First-principles data

## Hg$_{3}$CdMgO$_{5}$ [P1]
r²SCAN results
mean electron effective mass: 0.35 m_e

## Li$_{2}$KP [R3m]
BLYP results
mean electron effective mass: 0.23 m_e